Calculations on the reaction C6H15O3Si* → C6H14O3Si + H* at a full inhibitor layer of trimethoxy(propyl)silane (bound by Si(nPr)(OMe)3 → SiC6H15O3* + ½ H2; 1.9 per nm²) on bare Ru(0001) (1.57 nm² cell) with transition-state theory on optB88-vdW//r²SCAN+rVV10 (remark: r2SCAN+rVV10 missed its lab check on layers' densities and losses) yield an Arrhenius activation energy of the forward reaction at 250 °C of 0.65 eV, a log10[k₊ (s⁻¹)] for the forward reaction at 250 °C of 7.1, a log10(k_−1/s⁻¹) for the reverse step at 250 °C of 6.3, an E_a for desorption of the gaseous product (Arrhenius, 250 °C) of 1.86 eV and a base-10 logarithm of the product desorption rate constant in s⁻¹ at 250 °C of 3.8.
Calculations on the reaction 2 SiC4H11O3* → Si2C4H13O6* + C4H9* at a full inhibitor layer of butyltrihydroxysilane (bound by Si(nBu)(OH)3 → SiC4H11O3* + ½ H2; 5.2 per nm²) on bare Mo(110) (1.54 nm² cell) with transition-state theory on optB88-vdW//r²SCAN+rVV10 (remark: r2SCAN+rVV10 missed its lab check on layers' densities and losses; from a constrained structure, not a true saddle; with estimated vibrations) yield an Arrhenius activation energy of the forward reaction at 250 °C of 2.39 eV, a log10[k₊ (s⁻¹)] for the forward reaction at 250 °C of -9.6 and a log10 of the site-normalized forward reaction rate in s⁻¹ at 250 °C, treating the reaction as irreversible of -9.6.
Calculations on the reaction C3H9OSi* + H* → C3H10OSi at a full inhibitor layer of (dimethylamino)trimethylsilane (bound by SiMe3(NMe2) + H* → SiC3H9* + C2H7N; 3.1 per nm²) on OH-covered m-HfO2(-111) (terminal hydroxyls: 2.3 nm⁻², bridging hydroxyls: 2.3 nm⁻²) (simulation cell cross-section 1.31 nm²) with transition-state theory on optB88-vdW//r²SCAN+rVV10 (remark: r2SCAN+rVV10 missed its lab check on layers' densities and losses; a lower path may exist) yield an Arrhenius activation energy of the forward reaction at 250 °C of 0.81 eV, a log10[k₊ (s⁻¹)] for the forward reaction at 250 °C of 5.6 and a log10(k_−1/s⁻¹) for the reverse step at 250 °C of 10.7.
Calculations on the reaction 2 C8H17S* → C16H34S* + S* at a full inhibitor layer of 1-octanethiol (bound by OctSH → C8H17S* + ½ H2; 5.6 per nm²) on bare TiN(100) (1.78 nm² cell) with transition-state theory on r²SCAN+rVV10 (remark: this method missed its lab check on layers' densities and losses; a higher saddle may lie on the way; with estimated vibrations) yield an Arrhenius activation energy of the forward reaction at 250 °C of 1.97 eV, a forward Arrhenius parameter lg(A/s⁻¹) at 250 °C of 13.6, a log10[k₊ (s⁻¹)] for the forward reaction at 250 °C of -5.4 and a log10 of the site-normalized forward reaction rate in s⁻¹ at 250 °C, treating the reaction as irreversible of -5.4.